AlGaScN$_{3}$ (010) [Imm2], film 6.5 angstroms in thickness
functional: RPBE
remark: doubtful: it includes the strain energy of another functional's geometry
E$_{surf}$: 0.66 J/m²

InTi$_{3}$N$_{4}$ [Pm$\bar{3}$m], S$_{\mathrm{N}}$ (next to 6 Ti), on 1 of 16 sublattice sites
functional: PBEsol
cell parameter a: 4.389 angstrom
mean distance between the dopant and its 6 nearest neighbours: 2.434 angstrom
change in average atomic volume: 3.597 %

Ti$_{3}$CN$_{2}$ (001) [Immm], film 18.2 angstroms in thickness
functional: PBE
E$_{surf}$: 2.59 J/m²

SnSi11 [C2]
functional: GFN1-xTB (tight binding)
remark: doubtful: the gap is so narrow that the bands may be inverted
electron effective mass m*: 0.34 m0

Si$_{3}$C (11$\bar{2}$0) [P3m1], film 6.8 angstroms in thickness
functional: PBE
mean nearest-neighbor separation: 1.983 angstrom
separation of the film's two opposite outermost atomic planes: 6.528 angstrom
minimum nearest-neighbour distance: 1.828 angstrom

L12 TaCo3 [Pm-3m], (111) surface, 10.5 Å film
functional: PBE
work function Φ: 4.90 eV

AlCo$_{2}$Nb [P4/mmm], neutral Al$_{\mathrm{Co}}$, 32-atom supercell
functional: rSCAN
electronic DOS in a window of about ±0.4 eV centered on the Fermi energy: 0.635 states/eV per atom

CsCl-type InRh (110), film 13.5 angstroms in thickness
functional: PBEsol
electronic DOS in a window of about ±0.2 eV centered on the Fermi energy: 0.386 states/eV per atom

VHfO$_{4}$ [Pmc2$_{1}$]
functional: LDA+U
maximum spin magnetic moment on a single atom: 1.051 μ_B

D022 VAl3 [I4/mmm], Si substituting for Al (site 2 of 2), 1 in 27
functional: LAK
remark: doubtful: it includes the strain energy of another functional's geometry
ΔE$_{sub}$: 0.42 eV

Mg$_{3}$SiO$_{5}$ [P4/nmm]
functional: PBE
enthalpy of formation: -2.76 eV/atom

In$_{2}$TeS, atomically thin sheet
functional: LDA
electron affinity (EA): 3.72 eV

Co2NiSi6 [P-3m1], (10-10) surface, 13.1 Å film
functional: LDA
remark: doubtful: it includes the strain energy of another functional's geometry
E$_{surf}$: 2.22 J/m²

PdTeSe [P3m1], Cl substituting for Se, 1 in 9
functional: LDA
ΔE$_{sub}$: -0.28 eV

AlGaSb$_{2}$ [P3m1]
functional: HSE06@PBE
calculated smallest direct gap: 0.756 eV

Th2S3-type Ti$_{2}$O$_{3}$ (001), film 16.4 angstroms in thickness
functional: PBE
mean nearest-neighbor separation: 2.016 angstrom
separation of the film's two opposite outermost atomic planes: 15.54 angstrom
minimum nearest-neighbour distance: 1.849 angstrom

InScSi$_{2}$O$_{7}$ [C2], Ga$_{\mathrm{Si}}$, on 1 of 6 sublattice sites
functional: PBE
remark: doubtful: it includes the strain energy of another functional's geometry
ΔE$_{sub}$: 5.18 eV

PbK$_{2}$SiTe$_{4}$ (010) [C2/m], film 8.4 angstroms in thickness
functional: PBE
mean nearest-neighbor separation: 2.883 angstrom
separation of the film's two opposite outermost atomic planes: 8.814 angstrom
minimum nearest-neighbour distance: 2.529 angstrom

GaAl$_{3}$SbAs$_{3}$ [R3m]
functional: MACE-MPA-0+D3(BJ) (machine-learned potential)
compression modulus: 75 GPa

SnF$_{2}$ [P2$_{1}$2$_{1}$2$_{1}$], neutral Cu$_{\mathrm{i}}$, 24-atom simulation cell, Sn-rich chemical potentials
functional: PBE
remark: doubtful: it includes the strain energy of another functional's geometry
formation energy E$_{f}$: 3.02 eV

Heusler InCu$_{2}$Sc
functional: PET-MAD-S 1.6 (machine-learned potential)
enthalpy of formation: -0.36 eV/atom

BiGaNiIr (100) [Pmn2$_{1}$], film 3.9 angstroms in thickness
functional: r2SCAN
mean nearest-neighbor separation: 2.418 angstrom
separation of the film's two opposite outermost atomic planes: 3.207 angstrom
minimum nearest-neighbour distance: 2.323 angstrom

β-AlGaO$_{3}$ (100), film 17.9 angstroms in thickness
functional: PBEsol
valence band maximum below the vacuum level: 7.13 eV

Ge$_{5}$Si$_{7}$ [Cm], neutral Cu$_{\mathrm{i}}$, 24-atom supercell
functional: PBE
displacement d$_{max}$ of the most displaced host atom: 0.087 angstrom